Calculations on the step from cyclo[CCHCH(O)CHCH]* and O* (initial state) to cyclo[CCCH(O)CHCH]* and OH* (final state) on the Ru(10-11) facet with harmonic transition-state theory on optB88-vdW//rev-vdW-DF2 (remark: the same calculation in rev-vdW-DF2 missed its lab check on barriers; the barrier may be too low, as DFT didn't follow the whole path) yield a log10 of the forward rate constant in s⁻¹ (200 °C, per site at unit coverages) of -4.4, a log10 of the forward rate constant in s⁻¹ (300 °C, per site at unit coverages) of -1.4, a log10 of the forward rate constant in s⁻¹ (400 °C, per site at unit coverages) of 0.8 and a log10 of the backward rate constant in s⁻¹ (300 °C, per site at unit coverages) of 6.0.